First-principles data

With DFT-r2SCAN, we obtain for Rh2Mo (Pnma) a shear modulus of 142 GPa and a modulus of elasticity of 366 GPa.
Calculations on GaLiRb2F6 (R-3m) with r2SCAN+rVV10 yield a shear modulus of 29 GPa and a modulus of elasticity of 73 GPa.
With DFT-r2SCAN, we obtain for BaMg5Tl2 (Immm) a formation energy per atom of -0.21 eV atom⁻¹.
With DFT-r2SCAN, we obtain for NiScSi3 (Cmmm) a crystal elongation from the Wulff construction of 1.25, a flatness of the Wulff polyhedron of 1.038, a mean specific surface energy of the Wulff polyhedron of 1.54 J m⁻², a nanoparticle formation energy (size 5 nm) of -0.447 eV atom⁻¹ and a Wulff crystal sphericity of 0.91.
With DFT-r2SCAN, we obtain for ZnRuNb6 (P4/mmm) a shear modulus of 44 GPa and a modulus of elasticity of 123 GPa.
Calculations on C6H14O4N4S (C2/c) with r2SCAN+rVV10 yield a formation energy per atom of -0.44 eV atom⁻¹.
With DFT-r2SCAN, we obtain for Fe2Pt5 (C2/c) a cell volume per atom of 14.7 Å^3/atom.
Calculations on Ba6Si2O(102) (P21/c) with DFT-r2SCAN yield a surface formation energy of 0.42 J m⁻².
Calculations on Hf2N2S(0001) (P-3m1) with r2SCAN+rVV10 yield an IP of 6.79 eV.
With DFT-r2SCAN, we obtain for Ga3Co2Mn(102) (P4/mmm) a work function φ of 4.46 eV.
With DFT-r2SCAN, we obtain for ZrK2O3 (Pnma) a theoretical band gap of 4.39 eV.
Calculations on Sn12CoPb3Te16 (R3m) with DFT-HSE06 yield a theoretical band gap of 0.00 eV.
Calculations on In3Te4 (R-3m) with r2SCAN+rVV10 yield a lowest energy change on exchanging the positions of two dissimilar atoms of 1.77 eV.
With RPBE, we obtain for Hf5Sc3N8(01-12) (R-3m) (remark: on the ScHfN2 side of (01−12), O next to Hf, H to N) a DFT-RPBE energy of side-by-side H2O dissociation products of -0.58 eV.
Calculations on Ni21W2B6 (Fm-3m) with DFT-r2SCAN yield a cell volume per atom of 9.7 Å^3/atom.
Calculations on α-ThSi2-type LaGe2 (I41/amd) with DFT-r2SCAN yield a mass per unit volume of 6.52 g/cm3, an energy relative to the most stable decomposition products of 12 meV/atom, a cohesive energy of 4.64 eV atom⁻¹ and a N(E_F) of 0.39 per eV per atom. As measured, LaGe2 (I41/amd) has a density of 7.059 g/cm³ (α-ThSi2 type, pycnometric).